Computed values

Q: What does r²SCAN+rVV10 give for an unsupported 6-cation-layer slab model of the (11-20) surface of α-Al2O3 (corundum, R-3c) (indexed in a 4.8 × 4.8 × 13.0 Å basis, double-sided HF adsorption, 2 per side per 36 Å² cell) (remark: not checked against measurements)?
A: The surface stress along the cell's 5.12 Å edge (positive if tensile) is -1.80 N/m, the surface stress perpendicular to the cell's 5.12 Å edge (positive if tensile) is 0.73 N/m and the magnitude of the shear surface stress along the cell's 5.12 Å edge is 0.63 N/m.

Q: What does DD-PBE0 give for H_i defect in amorphous In-Ga oxide, cation ratio In:Ga = 1:1 (sample #1, 180 atoms) (remark: a learned potential made the glass; not checked against measurements)?
A: The transition level below conduction band (+1/-1, between each charge's most stable site, counting only the hydride at -1) is -0.63 eV and the transition level below conduction band (+1/-1, between each charge's most stable site) is -0.39 eV.

Q: What does r²SCAN+rVV10 give for isolated iron atom on a free-standing hexagonal BN monolayer with a quadruple vacancy, formed by removing one N atom and the three atoms bonded to it (adatom at its adsorption site, supercell with 68 sheet atoms)?
A: The highest filled level relative to the vacuum (on the atom's side) is -5.85 eV and the lowest empty level relative to the vacuum (on the atom's side) is -4.93 eV.

Q: What does ωB97M-V//ωB97X-D3(BJ) give for the gas-phase ion-pair formation e⁻ + InH2(OSiMe3) → InH2⁺ + OSiMe3⁻ + e⁻ (remark: not checked against measurements)?
A: The thermochemical threshold energy at 0 K is 7.88 eV.

Q: What does LAK on r²SCAN geometries give for an O atom (bonded to 2 Ga and 1 Zn; 2.51 Å from the defect) at an O vacancy (charge +2; the missing O was bonded to 1 Ga and 3 Zn; nearest metals Zn at 1.8 Å, Zn at 2.3 Å, Zn at 2.3 Å, Ga at 2.3 Å and Ga at 3.2 Å) in a-InGaZnO (In:Ga:Zn = 1:1:4) (remark: such values missed their lab check; a learned potential made the glass; includes a lasting rearrangement of the glass)?
A: The quadrupole coupling C_Q of ¹⁷O is 5.38 MHz.

Task: estimate the rev-vdW-DF2 result for the reaction TiCpCl3* + SiH3* → TiCpCl2* + SiH3Cl* on Si-terminated TiSi(210) (axes b < c < a) (remark: this method puts whole depositions too far uphill).
Answer: reaction energy (each species adsorbed separately) -0.30 eV

Q: What does DFT (r2SCAN) give for a Zn atom (bonded to 4 O; 2.87 Å from the defect) at an O vacancy holding two H (charge 0; as two H on metals; the missing O was bonded to 3 In and 1 Zn; nearest metals In at 2.1 Å, In at 2.1 Å, In at 2.1 Å, In at 3.3 Å and In at 3.8 Å) in a-InGaZnO (In:Ga:Zn = 4:1:1) (remark: such values missed their lab check; a learned potential made the glass; includes a lasting rearrangement of the glass)?
A: The quadrupole coupling C_Q of ⁶⁷Zn is -23.8 MHz and the field-gradient asymmetry η is 0.45.

Q: What does hybrid DFT (HSE06) give for substitutional silicon (Si_Zn) with additional hydrogen near the a-Al2O3/a-InGaZn4O7 heterointerface (2.6 Å deep in a-InGaZn4O7, measured from interface 1) (remark: one site in one model; one charge is only metastable; the glass itself may hold the carrier; includes a wider rearrangement of the stack; this method missed its lab check)?
A: The transition level above valence band of amorphous InGaZn4O7 (+3/+2) is 2.86 eV.

Q: What does LAK on r²SCAN geometries give for a Zn atom (bonded to 5 O; to 4 O without the defect; 2.77 Å from the defect) at interstitial H (charge +1; as a hydroxyl; nearest metals Ga at 2.5 Å, In at 2.6 Å, In at 2.6 Å, Zn at 2.8 Å and In at 2.9 Å) in a-InGaZnO (In:Ga:Zn = 2:1:1) (remark: such values missed their lab check; a learned potential made the glass)?
A: The quadrupole coupling C_Q of ⁶⁷Zn is -28.3 MHz.

Q: What does r²SCAN ΔSCF on r²SCAN+rVV10 geometries give for an Al atom (bonded to 3 C, and to Si and 2 Ti of the surface) of intact adsorbed AlMe3 on bare TiSi2 (001) substrate (C54 phase) (adsorbate coverage of 0.64 per nm²) (remark: its lab check passed, but had no case like this; the thin slab distorts; the surface is metastable, as it has a lower form; its calibration, in a metal, may not carry over; a bond of the surface opens)?
A: The core-level Al 2p3/2 binding energy (from the Fermi level, calibrated to one measured line) is 73.52 eV.

Q: What does harmonic transition-state theory on r²SCAN+rVV10//rev-vdW-DF2 give for Ti(C2H4)F3(ads) → TiF3(ads) + C2H4(ads) on Al3Ti(110) with Al termination (remark: the same calculation in rev-vdW-DF2 missed its lab check on barriers; may include the slab's own magnetism)?
A: The log10 of the backward rate constant in s⁻¹ (300 °C, per site at unit coverages) is 10.5.

Q: What does r²SCAN + harmonic transition-state theory give for a regular Si-O bond near the interface of orthorhombic Hf0.5Zr0.5O2(100) on amorphous SiO2 (0.6 Å into the amorphous SiO2 from interface 1, total charge 0, reaction: among the atoms of Si-O + H2O, a step that breaks Hf-O, Hf-O and O-H and forms Hf-O and O-H) (remark: one path at one site in one model; a more direct path may be much lower; only H's modes are counted, with one too many at the saddle; no tunnelling; not checked against measurements)?
A: The kinetic isotope effect on the forward rate, hydrogen over deuterium (at 125 °C) is 2.3, the kinetic isotope effect on the forward rate, hydrogen over deuterium (at 400 °C) is 1.5, the kinetic isotope effect on the reverse rate, hydrogen over deuterium (at 125 °C) is 1.8 and the kinetic isotope effect on the reverse rate, hydrogen over deuterium (at 400 °C) is 1.3.

Q: What does ωB97M-V//ωB97X-D3(BJ) give for gaseous SiF3(OEt) (name: ethoxytrifluorosilane) (remark: the ion is at best metastable)?
A: The Si 3s share of the extra electron's orbital in the relaxed anion is 31 %, the Si 3p share of the extra electron's orbital in the relaxed anion is 27 %, the F 2p share of the extra electron's orbital in the relaxed anion is 12 %, the O 2p share of the extra electron's orbital in the relaxed anion is 11 %, the share of the extra electron's orbital in the relaxed anion that lies outside the free atoms' occupied shells is 13 % and the root-mean-square radius of the extra electron's orbital in the relaxed anion is 1.8 Å.

Q: What does PBEsol ΔSCF on r²SCAN+rVV10 geometries give for a surface O atom (bonded to Si, and to Si of the adsorbate; 0.3 Å below the adsorbate-free surface's top heavy atom) beside the adsorbed product of the step O-H* + Si(nPr)Cl3 → O-Si(nPr)Cl2* + HCl on OH-terminated α-cristobalite SiO2(101) bearing 4.9 single Si–OH groups per square nanometer (adsorbate coverage of 0.61 per nm²) (remark: its lab check passed, but had no case like this; the product may have lower forms)?
A: The core-level O 1s binding energy (from the vacuum level of the adsorbate-free surface, calibrated to one measured line) is 538.14 eV and the core-level O 1s binding-energy shift (relative to the substrate's own line) is 0.20 eV.

Task: estimate the HSE06//r²SCAN+rVV10 result for the reaction O(surface) + 2 HBr(g) → 2 Br(surface) + H2O(g) on initially bare monoclinic ZrO2(-111), after replacing 3.0 O per nm² by 2 Br each (1.33 nm² cell) (remark: not checked against measurements).
Answer: mean reaction energy (from zero up to this coverage) -1.51 eV and mean reaction energy (from 1.5 per nm² up to this coverage) -1.02 eV

Q: What does DFT (r2SCAN) give for a Si vacancy near the interface of HfO2/SiO2 on Si0.75Ge0.25(001) strained to Si (7.3 Å into the Si0.75Ge0.25 from interface 1, the upper (001) face of Si0.75Ge0.25 against SiO2, at a site bonded to 2 Ge + 2 Si, Fermi level at the VBM of Si0.75Ge0.25, against Si) (remark: one site in one model; not checked against measurements)?
A: The formation energy (charge +2) is 3.93 eV.

Q: What does DFT (r2SCAN) give for wurtzite Al0.67Sc0.33N with 2.08% Zn and 2.08% Hf on the cation sublattice (no applied stress, one SQS realization with cell contents Al30Sc16HfZnN48, uniformly poled (one domain)) (remark: the same calculation in r2SCAN+rVV10 missed its lab check)?
A: The piezoelectric constant d33 is 22.4 pm/V, the piezoelectric constant d31 is -8.0 pm/V, the piezoelectric constant d15 is -2.3 pm/V and the piezoelectric constant d33,f of a clamped film (along c) is 12.18 pm/V.

Q: What does ωB97X-D3(BJ) give for the reactant complex of the gas-phase reaction MoOCl4 + C6H5OH → MoO(OC6H5)Cl3 + HCl (singlet; second reactant: a molecular model of a phenolic hydroxyl; surface modeled: an oxidised carbon mask, or a resist)?
A: The Mo-Cl distance (bond that the reaction breaks) is 2.30 Å, the Mo-Cl Mayer bond order (bond that the reaction breaks) is 1.06, the H-O distance (bond that the reaction breaks) is 0.97 Å, the H-O Mayer bond order (bond that the reaction breaks) is 0.93, the Mo-O distance (bond that the reaction forms) is 2.49 Å and the Mo-O Mayer bond order (bond that the reaction forms) is 0.21.

Q: What does DD-r²SCAN give for As on Hf's site in monoclinic HfO2 in P21/c (net spin 0 μB at charge +1 and 1 μB at charge 0) (remark: one charge is never the lowest (negative U); from an extrapolated curve; such barriers missed their lab check, and real ones can be far lower)?
A: The classical capture barrier from the configuration-coordinate curves (electron capture at charge +1) is 0.23 eV.

Q: What does ωB97X-D3(BJ) give for gaseous W(cyclo[NSiH2NHSiH2])Cl4?
A: The dipole moment is 5.73 D.

Task: estimate the rev-vdW-DF2 result for Cl/Ir(111) (1.7 Cl atoms per nm², energetically preferred site).
Answer: height of Cl above the clean surface's top atoms 1.89 Å, distance from Cl to the nearest Ir 2.49 Å and Bader charge of Cl -0.29 e

Q: What does transition-state theory on rev-vdW-DF2//r²SCAN+rVV10 give for the reaction MoCl5 → MoCl4* + Cl* at a full inhibitor layer of acetic acid (bound by AcOH → C2H3O2* + ½ H2; 7.6 per nm²), less one molecule per cell, on clean Ru(0001) surface (1.57 nm² supercell, gas pressure 10 Pa) (remark: not checked against measurements; from a constrained structure, not a true saddle; the adsorbed precursor is ionized, so this holds only at about one per cell; the inhibitors move aside, over an unknown barrier; the product can fall back, so it assumes a further step that takes 1 s; the top may be a constrained point on the way into the layer; with estimated vibrations)?
A: The log10 of the net rate per site in s⁻¹, ignoring competing reactions (250 °C) is 1.4, the log10 of the net rate per site in s⁻¹, ignoring competing reactions (400 °C) is -1.8 and the log10 of the net rate per site in s⁻¹, ignoring competing reactions (550 °C) is -4.0.

Task: estimate the ωB97X-D3(BJ) result for the activated complex through which SiF4 and SiH3N(CH3)2 exchange ligands in the gas phase to form SiF3N(CH3)2 and SiH3F (singlet-state reaction).
Answer: Si-F distance (forming bond) 1.79 Å and Si-F Mayer bond order (forming bond) 0.66

Task: estimate the hybrid DFT (HSE06) result for O vacancy decorated with 2 H atoms near the amorphous Al2O3/amorphous InGaZnO4 interface (1.2 Å deep in a-Al2O3, measured from interface 1) (remark: one site in one model; includes a wider rearrangement of the stack; a lower structure may be missing; the passivant doesn't stay bonded at the defect; an unsure charge correction; not checked against measurements).
Answer: passivation reaction energy (negative if exothermic) exchanging atoms with H2 molecules (Fermi level at mid-gap of amorphous InGaZnO4) -2.75 eV

Task: estimate the optB88-vdW//rev-vdW-DF2 result for the reaction MoO2Cl2* + H* → MoO2Cl* + HCl* on Mo(110) (remark: this method puts whole depositions too far uphill).
Answer: reaction energy (each species adsorbed separately) 2.06 eV

Q: What does DFT (r2SCAN) give for the Σ9 (114)[1-10] symmetric tilt grain boundary in bcc W (mode I loading normal to the GB, 0 K, lateral lattice clamped, bicrystal with 34 sites, narrowest span 4.5 Å, interboundary distance 13 Å, 450 eV cutoff) (remark: not checked against measurements; usually a few % past an instability)?
A: The ideal tensile strength (the highest normal stress) is 34.2 GPa.

Task: estimate the r²SCAN+rVV10//rev-vdW-DF2 result for cyclo[CH2CH2CHCHCH] adsorbed on N/Ti-terminated TiN(100) (remark: the same calculation in rev-vdW-DF2 missed its lab check).
Answer: formation energy (against CH4(g) and H2(g)) 5.06 eV

Q: What does binary-encounter-Bethe (BEB) theory on Hartree-Fock orbitals with an ωB97M-V threshold give for gaseous SiPhCl3 (name: trichloro(phenyl)silane) (remark: not checked against measurements)?
A: The total electron-impact ionization cross section at 10 eV is 0.105 Å², the total electron-impact ionization cross section at 12 eV is 0.744 Å², the total electron-impact ionization cross section at 15 eV is 2.78 Å², the total electron-impact ionization cross section at 20 eV is 7.86 Å², the total electron-impact ionization cross section at 30 eV is 15.4 Å² and the total electron-impact ionization cross section at 50 eV is 21.8 Å².

Task: estimate the ωB97M-V//PBE0-D3(BJ) result for the gas-phase reaction B(NH2)2(NMe2) → B(NH2)2 + NMe2 (remark: not checked against measurements).
Answer: bond dissociation enthalpy at 298 K 472.1 kJ/mol, Gibbs energy of reaction at 298 K and 1 bar 418 kJ/mol, Gibbs energy of reaction at 500 K and 1 bar 381 kJ/mol and Gibbs energy of reaction at 700 K and 1 bar 345 kJ/mol

Q: What does r²SCAN+rVV10 give for wurtzite AlN with 16.7% Zn and 16.7% Zr on the cation sublattice ((0001) epitaxial film, +1% biaxial strain, alloy modeled by one Al32Zn8Zr8N48 SQS) (remark: this method missed its lab check)?
A: The electromechanical coupling kt² is 15.4 %.

Q: What does DFT (r2SCAN) give for Rb2LaNb2O7 in #63 (r2SCAN-relaxed structure, c < b < a)?
A: The ballistic conductance per area (across the (111) plane) is 0.188 ×10¹⁵ S/m².

Q: What does DFT (r2SCAN) give for Mg on the Al site in CuAl2 in #140?
A: The Bader charge of Mg is 1.58 e, the magnetic moment of Mg is 0.0 μB, the relaxation volume is 4.1 Å³, the shortest Mg-Cu distance is 2.63 Å and the shortest Mg-Al distance is 2.85 Å.